Simulation summary

AMSET without the carriers' screening of phonons (r2SCAN's bands fitted to HSE06's, with spin-orbit coupling) gives orthorhombic As₆Cd₂Zn (F222) (temperature: 900, bands: hse06, carriers: holes, doping: 19) an AMSET-calculated hole mobility μ_h at 900 K of 13 cm2/V·s, an AMSET-calculated p-type mobility at 900 K along the axis with the second-highest mobility of 11 cm2/V·s, a polar optical phonon (POP) fraction of intrinsic hole scattering at 900 K of 97 %, a polar optical phonon scattering rate of holes in the pure crystal at 900 K of 141.6 per ps, a hole mobility at p = 10¹⁹ cm⁻³ and 900 K (AMSET) of 13 cm2/V·s and an AMSET-predicted p-type electrical conductivity at a carrier density of 10¹⁹ cm⁻³ and T = 900 K of 20 S/cm.
AMSET without the carriers' screening of phonons (r2SCAN's bands fitted to HSE06's, with spin-orbit coupling) gives trigonal As₂CuLuZn (P3m1) (temperature: 900, bands: hse06, carriers: holes, doping: 19) an AMSET-calculated hole mobility μ_h at 900 K of 77 cm2/V·s, an AMSET-calculated p-type mobility at 900 K along the axis with the second-highest mobility of 84 cm2/V·s, a polar optical phonon (POP) fraction of intrinsic hole scattering at 900 K of 97 %, a polar optical phonon scattering rate of holes in the pure crystal at 900 K of 72.3 per ps, a hole mobility at p = 10¹⁹ cm⁻³ and 900 K (AMSET) of 71 cm2/V·s and an AMSET-predicted p-type electrical conductivity at a carrier density of 10¹⁹ cm⁻³ and T = 900 K of 144 S/cm.
AMSET, without screening, in r2SCAN with spin-orbit coupling gives schafarzikite-type zinc antimonite (temperature: 900, carriers: holes, doping: 19) an AMSET-calculated hole mobility μ_h at 900 K of 1 cm2/V·s, a Seebeck coefficient calculated with AMSET at 900 K and a hole concentration of 10¹⁹ cm⁻³ of 610 uV/K and a maximum p-type power factor at 900 K from AMSET of 3.4 μW/(cm K²).
AMSET without the carriers' screening of phonons (r2SCAN's bands fitted to HSE06's, with spin-orbit coupling) predicts that monoclinic ordered SiTe₀.₅S₀.₅ (Cc) (temperature: 900, bands: hse06, carriers: holes, doping: 19) has an AMSET-calculated hole mobility μ_h at 900 K of 10 cm2/V·s, an AMSET-calculated p-type mobility at 900 K along the axis with the second-highest mobility of 6 cm2/V·s, a polar optical phonon (POP) fraction of intrinsic hole scattering at 900 K of 91 %, a polar optical phonon scattering rate of holes in the pure crystal at 900 K of 180.8 per ps, a hole mobility at p = 10¹⁹ cm⁻³ and 900 K (AMSET) of 9 cm2/V·s and an AMSET-predicted p-type electrical conductivity at a carrier density of 10¹⁹ cm⁻³ and T = 900 K of 14 S/cm.
AMSET without the carriers' screening of phonons (r2SCAN's bands fitted to HSE06's, with spin-orbit coupling) predicts that Mg2HgS3 (Fdd2) has an AMSET-calculated hole mobility μ_h at 900 K of 1 cm2/V·s, a maximum p-type power factor at 900 K from AMSET of 3.2 μW/(cm K²), a Seebeck coefficient calculated with AMSET at 900 K and a hole concentration of 10¹⁹ cm⁻³ of 556 uV/K, a figure of merit zT at 900 K and optimal hole doping, using an assumed value of κ_l of 0.26, an AMSET-calculated p-type mobility at 900 K along the axis with the second-highest mobility of 1 cm2/V·s and a polar optical phonon scattering rate of holes in the pure crystal at 900 K of 791.9 per ps.
AMSET without the carriers' screening of phonons (r2SCAN's bands fitted to HSE06's, without spin-orbit coupling) predicts that cubic HfOs₂Si (Fm-3m) (temperature: 900, bands: hse06, carriers: holes, doping: 19) has an AMSET-calculated hole mobility μ_h at 900 K of 73 cm2/V·s, an AMSET-calculated p-type mobility at 900 K along the axis with the second-highest mobility of 73 cm2/V·s, a polar optical phonon (POP) fraction of intrinsic hole scattering at 900 K of 88 %, a polar optical phonon scattering rate of holes in the pure crystal at 900 K of 80.3 per ps, a hole mobility at p = 10¹⁹ cm⁻³ and 900 K (AMSET) of 70 cm2/V·s and an AMSET-predicted p-type electrical conductivity at a carrier density of 10¹⁹ cm⁻³ and T = 900 K of 112 S/cm.
AMSET without the carriers' screening of phonons (r2SCAN's bands fitted to HSE06's, with spin-orbit coupling) predicts that half-Heusler TaCoSn (F-43m) (temperature: 900, bands: hse06, carriers: holes, doping: 19) has an AMSET-calculated hole mobility μ_h at 900 K of 8 cm2/V·s, an AMSET-calculated p-type mobility at 900 K along the axis with the second-highest mobility of 8 cm2/V·s, a polar optical phonon (POP) fraction of intrinsic hole scattering at 900 K of 85 %, a polar optical phonon scattering rate of holes in the pure crystal at 900 K of 119.3 per ps, a hole mobility at p = 10¹⁹ cm⁻³ and 900 K (AMSET) of 7 cm2/V·s and an AMSET-predicted p-type electrical conductivity at a carrier density of 10¹⁹ cm⁻³ and T = 900 K of 12 S/cm.
AMSET without the carriers' screening of phonons (r2SCAN's bands fitted to HSE06's, with spin-orbit coupling) gives LiGa6Si (Cmc21) an AMSET-calculated hole mobility μ_h at 900 K of 45 cm2/V·s, a maximum p-type power factor at 900 K from AMSET of 37.0 μW/(cm K²), a Seebeck coefficient calculated with AMSET at 900 K and a hole concentration of 10¹⁹ cm⁻³ of 424 uV/K, a figure of merit zT at 900 K and optimal hole doping, using an assumed value of κ_l of 1.51, an AMSET-calculated p-type mobility at 900 K along the axis with the second-highest mobility of 49 cm2/V·s and a polar optical phonon scattering rate of holes in the pure crystal at 900 K of 73.6 per ps.
AMSET without the carriers' screening of phonons (r2SCAN's bands fitted to HSE06's, with spin-orbit coupling) predicts that tetragonal MgSb₂Sn (I-42d) (temperature: 900, bands: hse06, carriers: holes, doping: 19) has an AMSET-calculated hole mobility μ_h at 900 K of 67 cm2/V·s, an AMSET-calculated p-type mobility at 900 K along the axis with the second-highest mobility of 65 cm2/V·s, a polar optical phonon (POP) fraction of intrinsic hole scattering at 900 K of 82 %, a polar optical phonon scattering rate of holes in the pure crystal at 900 K of 44.4 per ps, a hole mobility at p = 10¹⁹ cm⁻³ and 900 K (AMSET) of 53 cm2/V·s and an AMSET-predicted p-type electrical conductivity at a carrier density of 10¹⁹ cm⁻³ and T = 900 K of 85 S/cm.
AMSET without the carriers' screening of phonons (r2SCAN's bands fitted to HSE06's, with spin-orbit coupling) gives 6H-silicon carbide (P6₃mc) an AMSET-calculated hole mobility μ_h at 900 K of 17 cm2/V·s, a maximum p-type power factor at 900 K from AMSET of 24.0 μW/(cm K²), a Seebeck coefficient calculated with AMSET at 900 K and a hole concentration of 10¹⁹ cm⁻³ of 504 uV/K, a figure of merit zT at 900 K and optimal hole doping, using an assumed value of κ_l of 1.20, an AMSET-calculated p-type mobility at 900 K along the axis with the second-highest mobility of 17 cm2/V·s and a polar optical phonon scattering rate of holes in the pure crystal at 900 K of 70.5 per ps.
AMSET without the carriers' screening of phonons (r2SCAN's bands fitted to HSE06's, with spin-orbit coupling) gives triclinic AgAuCuTe₆Y₃ (P1) an AMSET-calculated hole mobility μ_h at 900 K of 26 cm2/V·s, a maximum p-type power factor at 900 K from AMSET of 13.2 μW/(cm K²), a Seebeck coefficient calculated with AMSET at 900 K and a hole concentration of 10¹⁹ cm⁻³ of 344 uV/K, a figure of merit zT at 900 K and optimal hole doping, using an assumed value of κ_l of 0.63, an AMSET-calculated p-type mobility at 900 K along the axis with the second-highest mobility of 28 cm2/V·s and a polar optical phonon scattering rate of holes in the pure crystal at 900 K of 156.7 per ps.
AMSET without the carriers' screening of phonons (r2SCAN's bands fitted to HSE06's, with spin-orbit coupling) gives Li2HfTiRh2GeSi (R3m) (temperature: 900, bands: hse06, carriers: holes, doping: 19) an AMSET-calculated hole mobility μ_h at 900 K of 8 cm2/V·s, an AMSET-calculated p-type mobility at 900 K along the axis with the second-highest mobility of 8 cm2/V·s, a polar optical phonon (POP) fraction of intrinsic hole scattering at 900 K of 91 %, a polar optical phonon scattering rate of holes in the pure crystal at 900 K of 151.6 per ps, a hole mobility at p = 10¹⁹ cm⁻³ and 900 K (AMSET) of 7 cm2/V·s and an AMSET-predicted p-type electrical conductivity at a carrier density of 10¹⁹ cm⁻³ and T = 900 K of 12 S/cm.
AMSET without the carriers' screening of phonons (r2SCAN's bands fitted to HSE06's, with spin-orbit coupling) gives Sn2As3P (Cm) (temperature: 900, bands: hse06, carriers: holes, doping: 19) an AMSET-calculated hole mobility μ_h at 900 K of 64 cm2/V·s, an AMSET-calculated p-type mobility at 900 K along the axis with the second-highest mobility of 61 cm2/V·s, a polar optical phonon (POP) fraction of intrinsic hole scattering at 900 K of 78 %, a polar optical phonon scattering rate of holes in the pure crystal at 900 K of 33.9 per ps, a hole mobility at p = 10¹⁹ cm⁻³ and 900 K (AMSET) of 49 cm2/V·s and an AMSET-predicted p-type electrical conductivity at a carrier density of 10¹⁹ cm⁻³ and T = 900 K of 78 S/cm.
AMSET without the carriers' screening of phonons (r2SCAN's bands fitted to HSE06's, with spin-orbit coupling) gives trigonal Bi₂Co₃LiSnZr₃ (P3m1) (temperature: 900, bands: hse06, carriers: holes, doping: 19) an AMSET-calculated hole mobility μ_h at 900 K of 8 cm2/V·s, an AMSET-calculated p-type mobility at 900 K along the axis with the second-highest mobility of 11 cm2/V·s, a polar optical phonon (POP) fraction of intrinsic hole scattering at 900 K of 92 %, a polar optical phonon scattering rate of holes in the pure crystal at 900 K of 129.2 per ps, a hole mobility at p = 10¹⁹ cm⁻³ and 900 K (AMSET) of 7 cm2/V·s and an AMSET-predicted p-type electrical conductivity at a carrier density of 10¹⁹ cm⁻³ and T = 900 K of 12 S/cm.
AMSET without the carriers' screening of phonons (r2SCAN's bands fitted to HSE06's, with spin-orbit coupling) gives triclinic ordered AgIn₀.₅Ga₀.₅TeSe (P1) an AMSET-calculated hole mobility μ_h at 900 K of 13 cm2/V·s, a maximum p-type power factor at 900 K from AMSET of 12.2 μW/(cm K²), a Seebeck coefficient calculated with AMSET at 900 K and a hole concentration of 10¹⁹ cm⁻³ of 440 uV/K, a figure of merit zT at 900 K and optimal hole doping, using an assumed value of κ_l of 0.74, an AMSET-calculated p-type mobility at 900 K along the axis with the second-highest mobility of 11 cm2/V·s and a polar optical phonon scattering rate of holes in the pure crystal at 900 K of 151.4 per ps.
AMSET without the carriers' screening of phonons (r2SCAN's bands fitted to HSE06's, with spin-orbit coupling) predicts that monoclinic ordered Mg₀.₂₅Cd₀.₂₅Zn₀.₅Sb (P2₁) (temperature: 900, bands: hse06, carriers: holes, doping: 19) has an AMSET-calculated hole mobility μ_h at 900 K of 84 cm2/V·s, an AMSET-calculated p-type mobility at 900 K along the axis with the second-highest mobility of 72 cm2/V·s, a polar optical phonon (POP) fraction of intrinsic hole scattering at 900 K of 95 %, a polar optical phonon scattering rate of holes in the pure crystal at 900 K of 53.5 per ps, a hole mobility at p = 10¹⁹ cm⁻³ and 900 K (AMSET) of 76 cm2/V·s and an AMSET-predicted p-type electrical conductivity at a carrier density of 10¹⁹ cm⁻³ and T = 900 K of 123 S/cm.
AMSET without the carriers' screening of phonons (r2SCAN's bands fitted to HSE06's, with spin-orbit coupling) gives monoclinic Bi₂O₇Y₂ (P2₁) an AMSET-calculated hole mobility μ_h at 900 K of 0.0 cm2/V·s, a maximum p-type power factor at 900 K from AMSET of 0.2 μW/(cm K²), a Seebeck coefficient calculated with AMSET at 900 K and a hole concentration of 10¹⁹ cm⁻³ of 561 uV/K, a figure of merit zT at 900 K and optimal hole doping, using an assumed value of κ_l of 0.02, an AMSET-calculated p-type mobility at 900 K along the axis with the second-highest mobility of 0.0 cm2/V·s and a polar optical phonon scattering rate of holes in the pure crystal at 900 K of 690.5 per ps.
AMSET without the carriers' screening of phonons (r2SCAN's bands fitted to HSE06's, with spin-orbit coupling) predicts that tetragonal AgB₂CuSe₄ (I-4) (temperature: 900, bands: hse06, carriers: holes, doping: 19) has an AMSET-calculated hole mobility μ_h at 900 K of 12 cm2/V·s, an AMSET-calculated p-type mobility at 900 K along the axis with the second-highest mobility of 14 cm2/V·s, a polar optical phonon (POP) fraction of intrinsic hole scattering at 900 K of 91 %, a polar optical phonon scattering rate of holes in the pure crystal at 900 K of 119.8 per ps, a hole mobility at p = 10¹⁹ cm⁻³ and 900 K (AMSET) of 10 cm2/V·s and an AMSET-predicted p-type electrical conductivity at a carrier density of 10¹⁹ cm⁻³ and T = 900 K of 16 S/cm.
AMSET without the carriers' screening of phonons (r2SCAN's bands fitted to HSE06's, with spin-orbit coupling) predicts that tetragonal MgO₄Sb₂ (P4₂/mbc) (temperature: 900, bands: hse06, carriers: holes, doping: 19) has an AMSET-calculated hole mobility μ_h at 900 K of 1 cm2/V·s, an AMSET-calculated p-type mobility at 900 K along the axis with the second-highest mobility of 1 cm2/V·s, a polar optical phonon (POP) fraction of intrinsic hole scattering at 900 K of 98 %, a polar optical phonon scattering rate of holes in the pure crystal at 900 K of 672.7 per ps, a hole mobility at p = 10¹⁹ cm⁻³ and 900 K (AMSET) of 1 cm2/V·s and an AMSET-predicted p-type electrical conductivity at a carrier density of 10¹⁹ cm⁻³ and T = 900 K of 2 S/cm.
AMSET without the carriers' screening of phonons (r2SCAN's bands fitted to HSE06's, with spin-orbit coupling) predicts that orthorhombic PSY (Pnma) has an AMSET-calculated hole mobility μ_h at 900 K of 4 cm2/V·s, a maximum p-type power factor at 900 K from AMSET of 8.6 μW/(cm K²), a Seebeck coefficient calculated with AMSET at 900 K and a hole concentration of 10¹⁹ cm⁻³ of 418 uV/K, a figure of merit zT at 900 K and optimal hole doping, using an assumed value of κ_l of 0.51, an AMSET-calculated p-type mobility at 900 K along the axis with the second-highest mobility of 4 cm2/V·s and a polar optical phonon scattering rate of holes in the pure crystal at 900 K of 283.3 per ps.
AMSET without the carriers' screening of phonons (r2SCAN's bands fitted to HSE06's, with spin-orbit coupling) predicts that Ba4In2Te2Se5 (P4/mbm) has an AMSET-calculated hole mobility μ_h at 900 K of 1 cm2/V·s, a maximum p-type power factor at 900 K from AMSET of 2.4 μW/(cm K²), a Seebeck coefficient calculated with AMSET at 900 K and a hole concentration of 10¹⁹ cm⁻³ of 498 uV/K, a figure of merit zT at 900 K and optimal hole doping, using an assumed value of κ_l of 0.20, an AMSET-calculated p-type mobility at 900 K along the axis with the second-highest mobility of 2 cm2/V·s and a polar optical phonon scattering rate of holes in the pure crystal at 900 K of 731.4 per ps.
AMSET without the carriers' screening of phonons (r2SCAN's bands fitted to HSE06's, with spin-orbit coupling) predicts that orthorhombic Cu₂O₃Si (Cmc2₁) has an AMSET-calculated hole mobility μ_h at 900 K of 1 cm2/V·s, a maximum p-type power factor at 900 K from AMSET of 4.4 μW/(cm K²), a Seebeck coefficient calculated with AMSET at 900 K and a hole concentration of 10¹⁹ cm⁻³ of 627 uV/K, a figure of merit zT at 900 K and optimal hole doping, using an assumed value of κ_l of 0.35, an AMSET-calculated p-type mobility at 900 K along the axis with the second-highest mobility of 0.0 cm2/V·s and a polar optical phonon scattering rate of holes in the pure crystal at 900 K of 755.5 per ps.
AMSET without the carriers' screening of phonons (r2SCAN's bands fitted to HSE06's, with spin-orbit coupling) gives AgInTe2 (Pna21) (temperature: 900, bands: hse06, carriers: holes, doping: 19) an AMSET-calculated hole mobility μ_h at 900 K of 20 cm2/V·s, an AMSET-calculated p-type mobility at 900 K along the axis with the second-highest mobility of 20 cm2/V·s, a polar optical phonon (POP) fraction of intrinsic hole scattering at 900 K of 88 %, a polar optical phonon scattering rate of holes in the pure crystal at 900 K of 113.1 per ps, a hole mobility at p = 10¹⁹ cm⁻³ and 900 K (AMSET) of 18 cm2/V·s and an AMSET-predicted p-type electrical conductivity at a carrier density of 10¹⁹ cm⁻³ and T = 900 K of 29 S/cm.
AMSET without the carriers' screening of phonons (r2SCAN's bands fitted to HSE06's, with spin-orbit coupling) predicts that orthorhombic Cu₃S₂Tl (Pbcn) has an AMSET-calculated hole mobility μ_h at 900 K of 5 cm2/V·s, a maximum p-type power factor at 900 K from AMSET of 11.0 μW/(cm K²), a Seebeck coefficient calculated with AMSET at 900 K and a hole concentration of 10¹⁹ cm⁻³ of 431 uV/K, a figure of merit zT at 900 K and optimal hole doping, using an assumed value of κ_l of 0.60, an AMSET-calculated p-type mobility at 900 K along the axis with the second-highest mobility of 4 cm2/V·s and a polar optical phonon scattering rate of holes in the pure crystal at 900 K of 313.8 per ps.
AMSET without the carriers' screening of phonons (r2SCAN's bands fitted to HSE06's, with spin-orbit coupling) predicts that PdAu2Si2Se6 (Pbam) (temperature: 900, bands: hse06, carriers: holes, doping: 19) has an AMSET-calculated hole mobility μ_h at 900 K of 7 cm2/V·s, an AMSET-calculated p-type mobility at 900 K along the axis with the second-highest mobility of 5 cm2/V·s, a polar optical phonon (POP) fraction of intrinsic hole scattering at 900 K of 76 %, a polar optical phonon scattering rate of holes in the pure crystal at 900 K of 127.9 per ps, a hole mobility at p = 10¹⁹ cm⁻³ and 900 K (AMSET) of 5 cm2/V·s and an AMSET-predicted p-type electrical conductivity at a carrier density of 10¹⁹ cm⁻³ and T = 900 K of 9 S/cm.
AMSET without the carriers' screening of phonons (r2SCAN's bands fitted to HSE06's, with spin-orbit coupling) gives tetragonal Ag₂BeGeO₄ (I-4) an AMSET-calculated hole mobility μ_h at 900 K of 0.0 cm2/V·s, a maximum p-type power factor at 900 K from AMSET of 1.9 μW/(cm K²), a Seebeck coefficient calculated with AMSET at 900 K and a hole concentration of 10¹⁹ cm⁻³ of 664 uV/K, a figure of merit zT at 900 K and optimal hole doping, using an assumed value of κ_l of 0.17, an AMSET-calculated p-type mobility at 900 K along the axis with the second-highest mobility of 0.0 cm2/V·s and a polar optical phonon scattering rate of holes in the pure crystal at 900 K of 1470.5 per ps.
AMSET, without screening, in r2SCAN with spin-orbit coupling gives rhombohedral Bi₂S₂Se (R-3m) (temperature: 900, carriers: holes, doping: 19) an AMSET-calculated hole mobility μ_h at 900 K of 3 cm2/V·s, a Seebeck coefficient calculated with AMSET at 900 K and a hole concentration of 10¹⁹ cm⁻³ of -67 uV/K and a maximum p-type power factor at 900 K from AMSET of 16.1 μW/(cm K²).
AMSET without the carriers' screening of phonons (r2SCAN's bands fitted to HSE06's, with spin-orbit coupling) gives K3AuO (Pm-3m) (temperature: 900, bands: hse06, carriers: holes, doping: 19) an AMSET-calculated hole mobility μ_h at 900 K of 0.0 cm2/V·s, an AMSET-calculated p-type mobility at 900 K along the axis with the second-highest mobility of 0.0 cm2/V·s, a polar optical phonon (POP) fraction of intrinsic hole scattering at 900 K of 95 %, a polar optical phonon scattering rate of holes in the pure crystal at 900 K of 1822.9 per ps, a hole mobility at p = 10¹⁹ cm⁻³ and 900 K (AMSET) of 0.0 cm2/V·s and an AMSET-predicted p-type electrical conductivity at a carrier density of 10¹⁹ cm⁻³ and T = 900 K of 1 S/cm.
AMSET without the carriers' screening of phonons (r2SCAN's bands fitted to HSE06's, with spin-orbit coupling) predicts that tetragonal Ag₂GeS₄Zn (P-42m) (temperature: 900, bands: hse06, carriers: holes, doping: 19) has an AMSET-calculated hole mobility μ_h at 900 K of 3 cm2/V·s, an AMSET-calculated p-type mobility at 900 K along the axis with the second-highest mobility of 3 cm2/V·s, a polar optical phonon (POP) fraction of intrinsic hole scattering at 900 K of 88 %, a polar optical phonon scattering rate of holes in the pure crystal at 900 K of 339.7 per ps, a hole mobility at p = 10¹⁹ cm⁻³ and 900 K (AMSET) of 2 cm2/V·s and an AMSET-predicted p-type electrical conductivity at a carrier density of 10¹⁹ cm⁻³ and T = 900 K of 4 S/cm.
AMSET without the carriers' screening of phonons (r2SCAN's bands fitted to HSE06's, with spin-orbit coupling) predicts that cubic antiperovskite HNa₃Te (temperature: 900, bands: hse06, carriers: holes, doping: 19) has an AMSET-calculated hole mobility μ_h at 900 K of 1 cm2/V·s, an AMSET-calculated p-type mobility at 900 K along the axis with the second-highest mobility of 1 cm2/V·s, a polar optical phonon (POP) fraction of intrinsic hole scattering at 900 K of 94 %, a polar optical phonon scattering rate of holes in the pure crystal at 900 K of 1071.6 per ps, a hole mobility at p = 10¹⁹ cm⁻³ and 900 K (AMSET) of 1 cm2/V·s and an AMSET-predicted p-type electrical conductivity at a carrier density of 10¹⁹ cm⁻³ and T = 900 K of 2 S/cm.
AMSET without the carriers' screening of phonons (r2SCAN's bands fitted to HSE06's, with spin-orbit coupling) predicts that La3BiO7 (Cmcm) has an AMSET-calculated hole mobility μ_h at 900 K of 0.0 cm2/V·s, a maximum p-type power factor at 900 K from AMSET of 1.2 μW/(cm K²), a Seebeck coefficient calculated with AMSET at 900 K and a hole concentration of 10¹⁹ cm⁻³ of 560 uV/K, a figure of merit zT at 900 K and optimal hole doping, using an assumed value of κ_l of 0.10, an AMSET-calculated p-type mobility at 900 K along the axis with the second-highest mobility of 0.0 cm2/V·s and a polar optical phonon scattering rate of holes in the pure crystal at 900 K of 1304.6 per ps.
AMSET without the carriers' screening of phonons (r2SCAN's bands fitted to HSE06's, with spin-orbit coupling) gives Cu2ZnTiTe4 (P-42m) (temperature: 900, bands: hse06, carriers: holes, doping: 19) an AMSET-calculated hole mobility μ_h at 900 K of 24 cm2/V·s, an AMSET-calculated p-type mobility at 900 K along the axis with the second-highest mobility of 34 cm2/V·s, a polar optical phonon (POP) fraction of intrinsic hole scattering at 900 K of 89 %, a polar optical phonon scattering rate of holes in the pure crystal at 900 K of 84.7 per ps, a hole mobility at p = 10¹⁹ cm⁻³ and 900 K (AMSET) of 19 cm2/V·s and an AMSET-predicted p-type electrical conductivity at a carrier density of 10¹⁹ cm⁻³ and T = 900 K of 31 S/cm.